First-principles data

At the r²SCAN+rVV10 level, a (1 0 -1)-oriented SnGaBa2As surface (P21/m, No. 11) (Sn-terminated, with Ba beneath) shows a vertical relaxation of surface tin (negative towards the centre of the slab) of -0.30 Å.
According to r²SCAN+rVV10, a (1 0 0)-oriented NbCrSe5 surface (P21/m, No. 11) (Se-terminated, with Se and Se beneath) has a μ_loc (topmost Cr atoms) of 2.82 μ_B.
According to r²SCAN+rVV10, Co2SeS (P2) has an exfoliation energy of 26.3 meV/Å², an E_exfoliation of 89 meV/atom, an electrostatic potential step across the monolayer of 0.37 eV, a layer thickness between outermost atomic planes of 2.73 Å and an interlayer distance in the bulk crystal of 5.17 Å.
At the hybrid DFT (HSE06) level, a (0 1 1)-oriented AgYSrSe3 surface (Cmcm, No. 63) (Ag-terminated, with Se beneath, from the bulk band edges) shows an electron affinity χ of 3.60 eV.
At the DFT (r2SCAN) level, a random alloy of Cu2ZrIn0.75Al0.25 (Fm-3m) shows a mean atomic volume of 15.9 A^3/atom.
According to r²SCAN+rVV10 with HSE06 band edges, the tin vacancy (VSn) in SnAu2BaS4 (C2221, No. 20) (growth conditions giving the lowest defect formation energy) has a defect formation energy at the valence band maximum (q = 0) of 1.82 eV, a defect formation energy at the valence band maximum (q = -2) of 3.36 eV and a defect formation energy at the valence band maximum (q = -4) of 6.12 eV.
According to DFT (r2SCAN), the (110) surface of Fe5Si2B (I4/mcm) (ending in half a plane of Fe2Si2 over 2 Fe) has a specific surface energy of 2.39 J m⁻².
At the DFT (r2SCAN) level, a (1 2 0)-oriented HgAg2SiS4 surface (Pmn21, No. 31) (Ag-terminated, with S, Hg (out of HgS), S (out of HgS) and S beneath) shows a specific surface energy of 0.22 J m⁻².
According to hybrid DFT (HSE06), a (10-11)-oriented SrBaSeS surface (R3m, No. 160) (terminated by a half layer of Se, with Ba beneath, from the bulk band edges) has an electron affinity χ of 2.38 eV.
At the DFT (r2SCAN) level, the neutral oxygen vacancy (VO) in MgSc3O (Pm-3m, No. 221) (O-rich) shows a ΔE_f of 7.12 eV.
According to DFT (r2SCAN), a (10-10)-oriented Pd5Ca surface (P6/mmm, No. 191) (Pd-terminated, with 2 Pd beneath) has a vacuum work function of 5.27 eV.
According to r²SCAN+rVV10 with HSE06 band edges, vanadium incorporated on the platinum sublattice in PtO2 (platinum(IV) oxide) (P63mc, No. 186) has a FWHM at 300 K of the luminescence from hole capture by a centre of charge -1 of 0.30 eV.